1. Ge interstitial in a-SiO2, average of the lowest-energy sites of the cells: PBEsol on r²SCAN geometries (remark: not checked against measurements; a learned potential made the glass) transition level above valence band (+2/+1) 2.14 eV, transition level above valence band (+1/0) 2.52 eV
2. N on O's site in amorphous Ga-Zn oxide (Ga:Zn = 1:2), at an O site originally bonded to Ga at 1.85 Å, Zn at 1.97 Å, Zn at 2.02 Å, Zn at 2.12 Å: r²SCAN (remark: a learned potential made the glass; not checked against measurements, and a related check on crystals missed; one site in one model) transition level above valence band (+1/-1) 0.64 eV
3. vacancy of Te beside a vacancy of Te across the layer in free-standing monolayer 2H-MoTe2: r²SCAN+rVV10 (remark: such values missed their lab check) transition level above valence band (0/-1) 1.03 eV, transition level below conduction band (0/-1) 0.15 eV, transition level relative to the vacuum level (0/-1) -4.05 eV, transition level above valence band (-1/-2) 1.62 eV, transition level below conduction band (-1/-2) -0.44 eV, transition level relative to the vacuum level (-1/-2) -3.46 eV
4. diamond cubic Si (Fd-3m), Au on Si's site, net spin 2 μB at charge +1 and 1 μB at charge 0: HSE06 (remark: the spin is unsure) transition level above valence band (+1/0) 0.25 eV, transition level below conduction band (+1/0) 0.88 eV [measured: Si (Fd-3m): defect level above the valence band = 0.35 eV (for Au, donor level), defect level below the conduction band = 0.79 eV (for Au, deep donor, substitutional)]
5. Hf-site Cr in free-standing 1T-HfS2 single layer: HSE06 (remark: such values missed their lab check) transition level above valence band (+1/-1) 0.27 eV, transition level below conduction band (+1/-1) 1.91 eV, transition level relative to the vacuum level (+1/-1) -6.79 eV
6. cobalt substituting for tungsten next to one hydrogen adatom in free-standing monolayer 2H-WS2: r²SCAN+rVV10 (remark: such values missed their lab check) transition level above valence band (+1/0) 0.33 eV, transition level below conduction band (+1/0) 1.64 eV, transition level relative to the vacuum level (+1/0) -5.62 eV, transition level above valence band (0/-1) 1.39 eV, transition level below conduction band (0/-1) 0.58 eV, transition level relative to the vacuum level (0/-1) -4.56 eV
7. polar orthorhombic hafnia (Pca21), argon interstitial: G0W0 from r²SCAN + r²SCAN relaxation energies (remark: the carriers may be the host's own; a lower state may be missing; an unsure finite-size correction; a charge may not be stable; the host's gap may be too narrow; the carriers probably lie mostly on the host's atoms; the guest may have taken a host atom's site; not converged with the cell's size; not checked against measurements) transition level above valence band (+4/+3) 0.86 eV
8. an adatom of Y on free-standing monolayer 2H-MoS2: HSE06 (remark: such values missed their lab check) transition level above valence band (+2/+1) 0.62 eV, transition level below conduction band (+2/+1) 1.60 eV, transition level relative to the vacuum level (+2/+1) -5.75 eV
9. α-aluminum oxide, tungsten at the aluminum position, lowest-energy configuration for each charge state: DD-r²SCAN (remark: not checked against measurements) transition level above valence band (+2/+1) 3.98 eV, pressure coefficient of the transition level's height above the valence band (+2/+1) -3 meV/GPa, pressure coefficient of the transition level's depth below the conduction band (+2/+1) 53 meV/GPa
10. HfZrO4 (P21), Ta on Hf's site, an ordered alloy: HSE06 (remark: spin-orbit coupling matters here, and is left out; less sure for a partly filled d or f shell; a charge may not be stable; the host's gap may be too narrow; this method missed its lab check) transition level above valence band (0/-1) 5.08 eV, transition level below conduction band (0/-1) 0.67 eV, transition level above valence band (-1/-2) 5.08 eV, transition level below conduction band (-1/-2) 0.67 eV, transition level above valence band (-2/-3) 5.24 eV, transition level below conduction band (-2/-3) 0.50 eV
11. α-quartz germania, fluorine interstitial: HSE06 (remark: a lower state may be missing; the guest may have taken a host atom's site; the host's gap may be too narrow; this method missed its lab check) transition level above valence band (+2/+1) 1.58 eV, transition level below conduction band (+2/+1) 4.27 eV
12. zincblende gallium(III) arsenide, tantalum interstitial: DD-RSH-CAM (remark: a lower state may be missing; spin-orbit coupling matters here, and is left out; less sure for a partly filled d or f shell; this method missed its lab check) transition level above valence band (+2/+1) 0.92 eV, transition level below conduction band (+2/+1) 0.66 eV, transition level above valence band (+1/0) 1.30 eV, transition level below conduction band (+1/0) 0.28 eV
13. 4H-silicon carbide, boron at the carbon position, lowest-energy configuration for each charge state: r²SCAN (remark: not checked against measurements) transition level above valence band (0/-1) 0.43 eV, pressure coefficient of the transition level's height above the valence band (0/-1) 2 meV/GPa, pressure coefficient of the transition level's depth below the conduction band (0/-1) 0 meV/GPa [measured: SiC (4H, P63mc): defect level above the valence band = 650 meV (for B, acceptor, cubic site)]
14. neighbouring pair of Se vacancies, one in the top and one in the bottom Se sublayer, in free-standing monolayer 1T-SnSe2: dielectric-dependent range-separated hybrid r²SCAN (remark: such values missed their lab check) transition level above valence band (+2/+1) 0.57 eV, transition level below conduction band (+2/+1) 1.79 eV, transition level relative to the vacuum level (+2/+1) -6.48 eV, transition level above valence band (+1/0) 1.16 eV, transition level below conduction band (+1/0) 1.20 eV, transition level relative to the vacuum level (+1/0) -5.88 eV
15. Ge on Se's site in free-standing monolayer GeSe (puckered): HSE06 (remark: the same atoms are lower as another defect; such values missed their lab check) transition level above valence band (+1/0) -0.01 eV, transition level below conduction band (+1/0) 1.92 eV, transition level relative to the vacuum level (+1/0) -5.13 eV, transition level above valence band (0/-1) 1.24 eV, transition level below conduction band (0/-1) 0.67 eV, transition level relative to the vacuum level (0/-1) -3.88 eV
16. α-Ga2O3 (R-3c), interstitial Ta: HSE06 (remark: a lower state may be missing; spin-orbit coupling matters here, and is left out; less sure for a partly filled d or f shell; an unsure finite-size correction; the host's gap may be too narrow; this method missed its lab check) transition level above valence band (+5/+3) 3.21 eV, transition level below conduction band (+5/+3) 1.43 eV
17. 2H-molybdenum diselenide, antimony at the molybdenum position: DD-RSH-CAM (remark: a charge may not be stable; this method missed its lab check) transition level above valence band (+1/0) 0.01 eV, transition level below conduction band (+1/0) 1.38 eV, transition level above valence band (-1/-2) 1.35 eV, transition level below conduction band (-1/-2) 0.04 eV
18. niobium atom replacing selenium in a free-standing 2H-WSe2 monolayer: r²SCAN+rVV10 (remark: such values missed their lab check) transition level above valence band (+1/0) 0.64 eV, transition level below conduction band (+1/0) 1.06 eV, transition level relative to the vacuum level (+1/0) -4.70 eV, transition level above valence band (0/-1) 1.81 eV, transition level below conduction band (0/-1) -0.11 eV, transition level relative to the vacuum level (0/-1) -3.53 eV
19. β-silicon nitride, bromine at the nitrogen position, Wyckoff position 2c, coordinated by 3 Si at an average distance of 1.73 Å: r²SCAN with HSE06 band edges (remark: the host's gap may be too narrow) transition level above valence band (+2/+1) 2.39 eV, transition level below conduction band (+2/+1) 3.38 eV, transition level above valence band (+1/0) 3.16 eV, transition level below conduction band (+1/0) 2.61 eV
20. α-quartz silicon dioxide, iridium at the silicon position, lowest-energy configuration for each charge state: r²SCAN (remark: not checked against measurements) transition level above valence band (+1/0) 1.66 eV, pressure coefficient of the transition level's height above the valence band (+1/0) 214 meV/GPa, pressure coefficient of the transition level's depth below the conduction band (+1/0) -120 meV/GPa
21. cassiterite (stannic oxide), nickel interstitial: r²SCAN with HSE06 band edges (remark: a lower state may be missing; less sure for a partly filled d or f shell; an unsure finite-size correction; the host's gap may be too narrow) transition level above valence band (+3/+2) 0.82 eV, transition level below conduction band (+3/+2) 2.04 eV
22. zirconium dioxide (ZrO2) (Pca21), silicon at the oxygen position, substitutional site 4a, first coordination shell 3 × Zr and 1 × O, average site-to-neighbour distance 2.23 Å: DD-RSH-CAM transition level above valence band (+4/+2) 4.22 eV, transition level below conduction band (+4/+2) 2.25 eV, transition level above valence band (+2/0) 4.63 eV, transition level below conduction band (+2/0) 1.84 eV, transition level above valence band (0/-2) 5.17 eV, transition level below conduction band (0/-2) 1.30 eV
23. indium gallium zinc oxide (ZnInGaO4) (R3m), barium at the gallium position: DD-RSH-CAM (remark: a lower state may be missing; the host's gap may be too wide; this method missed its lab check) transition level above valence band (0/-1) 2.53 eV, transition level below conduction band (0/-1) 1.93 eV
24. h-BN (monolayer, free-standing), defect: Si_N: HSE06 (remark: such values missed their lab check) transition level above valence band (+1/0) 0.22 eV, transition level relative to the vacuum level (+1/0) -6.35 eV, transition level above valence band (0/-1) 3.26 eV, transition level relative to the vacuum level (0/-1) -3.31 eV
25. wurtzite GaN (P63mc), As on N's site next to a vacancy of Ga, net spin 1 μB at charge -2 and 0 μB at charge -3: DD-r²SCAN transition level above valence band (-2/-3) 3.21 eV, transition level below conduction band (-2/-3) 0.48 eV
26. silicon carbodiimide nitride (Si2CN4) (Aea2), magnesium interstitial: HSE06 (remark: a lower state may be missing; the carriers may be the host's own; a charge may not be stable; the host's gap may be too narrow; this method missed its lab check) transition level above valence band (+2/+1) 3.17 eV, transition level below conduction band (+2/+1) 2.64 eV, transition level above valence band (+1/0) 3.32 eV, transition level below conduction band (+1/0) 2.49 eV
27. anatase titania, phosphorus at the oxygen position: r²SCAN with HSE06 band edges (remark: a charge may not be stable; the host's gap is unsure; this method missed its lab check) transition level above valence band (+5/-1) 3.40 eV, transition level below conduction band (+5/-1) 0.23 eV
28. interstitial O in amorphous In-Ga oxide (In:Ga = 1:5), at a site where it rests at charge 0 as a peroxide ion, with O bonded to Ga at 1.89 Å, In at 2.19 Å, and O bonded to Ga at 1.92 Å, Ga at 1.99 Å: HSE06 (relaxed in HSE06) (remark: a learned potential made the glass; not checked against measurements, and a related check on crystals missed; one site in one model) transition level above valence band (0/-2) 1.67 eV
29. c-indium(III) oxide, rhodium at the indium position, lowest-energy configuration for each charge state: HSE06 (remark: not checked against measurements) transition level above valence band (+1/0) 1.39 eV, pressure coefficient of the transition level's height above the valence band (+1/0) 0 meV/GPa, pressure coefficient of the transition level's depth below the conduction band (+1/0) 37 meV/GPa
30. cubic yttria, gold at the yttrium position, Wyckoff position 24d, coordinated by 6 O at an average distance of 2.28 Å: HSE06 (remark: spin-orbit coupling matters here, and is left out; less sure for a partly filled d or f shell; a charge may not be stable; the host's gap may be too narrow) transition level above valence band (+1/0) 1.04 eV, transition level below conduction band (+1/0) 4.61 eV
31. wurtzite beryllia (P63mc), fluorine at the oxygen position, lowest-energy configuration for each charge state: r²SCAN (remark: not checked against measurements) transition level above valence band (+1/-1) 7.06 eV, pressure coefficient of the transition level's height above the valence band (+1/-1) 22 meV/GPa, pressure coefficient of the transition level's depth below the conduction band (+1/-1) 28 meV/GPa
32. cubic BAs (F-43m), interstitial W: r²SCAN with HSE06 band edges (remark: a lower state may be missing; spin-orbit coupling matters here, and is left out; less sure for a partly filled d or f shell) transition level above valence band (+1/0) 0.70 eV, transition level below conduction band (+1/0) 1.13 eV